Simulation summary

When Ca replacing Y in yttrium scandium indium nitride YSc2InN4 (I-4m2, No. 119) (1 out of 4) is calculated with vdW-DF-cx (remark: doubtful: it includes the strain energy of another functional's geometry), the substitution energy E_sub is 2.4 eV.